DFT results

H at the coherent twin boundary of a Σ3 (111)[1-10] symmetric tilt bicrystal of fcc Al (interstitial, 7.24 solute atoms/nm²) was studied in PBEsol + Landauer transport (remark: the same calculation in r2SCAN missed its lab check on pure metals' clean boundaries; the solute hardly binds there; the solute's site lies off the boundary plane; may not be converged), where its increase in resistance-area product over the clean boundary equals 0.139 fΩ m², its specific resistance (resistance × area) equals 0.271 fΩ m², its average electron reflection coefficient equals 28.5 % and its Landauer conductance divided by cross-sectional area equals 1.053 ×10¹⁵ S/m².

Within LAK on r²SCAN geometries, an O atom (bonded to 1 Ga and 2 Zn at 1.82 to 2.02 Å) in amorphous Ga-Zn oxide (Ga:Zn = 1:2) (defect-free, quenched sample 3) (remark: such values missed their lab check; a learned potential made the glass) is found to have a ¹⁷O NMR quadrupolar coupling parameter C_Q of -4.73 MHz.

Within HSE06 on r²SCAN geometries, F-43m AlP containing 3.8×10²⁰ cm⁻³ of Sn_Al defects (1.56% of Al sites) (neutral dopants on a regular lattice, r2SCAN cell of the dopant-free crystal, SOC off) (remark: not checked against measurements) is found to have a doped-to-undoped band velocity ratio at the Fermi surface, corrected for supercell band folding of 0.99, an unfolded spectral weight at the Fermi level of 98 %, a Sn band character at EF of 3.9 % and a projection of the pristine host band onto the atom the dopant replaces, at the Fermi surface of 0.8 %.

Within B3LYP-D4/C-PCM with no outer waters, aqueous-phase [Ni(C5H7O2)2(H2O)2] (octahedral, triplet, ligand bound by 4 carbonyl O; ligand, in any protonation state: acetylacetonate) is found to have a shortest bond length from Ni to the ligand's carbonyl O of 2.018 Å, a longest bond length from Ni to the ligand's carbonyl O of 2.029 Å and a Ni–OH2 bond length of 2.168 Å.

the In_Si–H complex near the Si(001)/HfO2 interface (3.0 Å deep in Si, interface 1, top HfO2/Si(001) interface) was studied in HISS (remark: one site in one model; its depth differs with its charge; not checked against measurements), where its H binding energy at fixed charge state q = +1 (free-atom reference, positive = bound) equals 3.73 eV, its binding energy relative to an isolated H atom with the Fermi level at the Si valence band maximum (positive = bound) equals 3.73 eV, its dissociation energy to release a free H atom with the Fermi level at midgap of Si (positive if bound) equals 2.81 eV and its H binding energy with respect to the isolated atom, Fermi energy at the conduction-band edge of Si (positive if binding is favourable) equals 1.40 eV.

Within HSE06, a tungsten atom occupying an indium lattice site in GaInZnO4 [R3m, rhombohedral] (ordered configuration, +2 charge state, spin moment 1 μB) (remark: its small supercell probably lowers the symmetry) is found to have a distance between W and its 5th closest O neighbour of 2.03 Å, a spring constant along the line from tungsten to the 5th closest oxygen atom of 6.0 eV/Å², a distance between W and its 6th closest O neighbour of 2.04 Å and a spring constant along the line from tungsten to the 6th closest oxygen atom of 5.4 eV/Å².

Within r²SCAN-D4/SMD//B3LYP-D4, the aqueous reaction B(NH2)2(NHB(NH2)2) + H2O → B(NH2)3 + B(OH)(NH2)2 (undissociated molecules at 1 mol/L in pure water, no explicit solvent) (remark: checked against only a few measurements) is found to have a reaction Gibbs energy ΔrG at 25 °C of -47.7 kJ mol⁻¹.

A lithium atom occupying a gallium lattice site in ordered Ga0.125Al0.875N [Cm, monoclinic] (ordered phase of the alloy) was studied in HSE06 (remark: a further charge may be stable), where its lower end of the stable charge-state range equals -2 e.